Calculated properties

compound & system & method & remark & mixing enthalpy ΔH$_{mix}$ with respect to Sb$_2$S$_3$ and Sb$_2$Se$_3$ in the same 2D structure [meV atom⁻¹] \\
\hline
Sb$_4$Se$_5$S & two-dimensional (2D) nanosheet & PBEsol & doubtful: the cell and its end members may not have kept one structure & -3.158 \\
Sb$_4$SeS$_5$ & two-dimensional (2D) nanosheet & r2SCAN & doubtful: it includes the strain energy of another functional's geometry & 1.761 \\